crystal  space group  system  functional  ionization energy [eV]
FrK<sub>2</sub>NbO<sub>4</sub>(100) surface  I-42m, No. 121  film 13.0 angstroms in thickness  hybrid DFT (HSE06)  6.28
Na<sub>3</sub>LiWO<sub>5</sub>(010) surface  P-1, No. 2  film 11.4 angstroms in thickness  DFT (r2SCAN)  4.60
BaMgBiH(100) surface  P4/nmm, No. 129  film 7.1 angstroms in thickness  DFT (LDA)  3.64
layered perovskite Sr<sub>2</sub>TiO<sub>4</sub>(001) surface  -  film 6.3 angstroms in thickness  DFT-PBEsol  4.05
SrCaO<sub>2</sub>(110) surface  P4/mmm, No. 123  film 7.4 angstroms in thickness  hybrid DFT (HSE06)  4.48
Cd<sub>2</sub>Zn<sub>2</sub>S<sub>3</sub>Se(11-20) surface  R3m, No. 160  film 10.0 angstroms in thickness  HISS  6.80
Cs<sub>2</sub>NaMnH<sub>6</sub>(11-20) surface  P-3m1, No. 164  film 12.4 angstroms in thickness  hybrid DFT (HSE06)  2.99
Cu2CdGeSeTe3  Cm  (010) surface, 4.3 Å film  DFT-PBEsol  5.24
CsHSe(11-20) surface  R3m, No. 160  film 11.2 angstroms in thickness  DFT-PBEsol  4.37
K<sub>2</sub>HgSeTe(100) surface  P2<sub>1</sub>/m, No. 11  film 15.9 angstroms in thickness  DFT (r2SCAN)  4.01
BaSr<sub>3</sub>S<sub>4</sub>(110) surface  P4/mmm, No. 123  film 12.2 angstroms in thickness  HISS  5.27
Mg<sub>2</sub>Pb<sub>2</sub>SnS<sub>5</sub>(11-20) surface  R-3m, No. 166  film 5.9 angstroms in thickness  DFT (r2SCAN)  4.30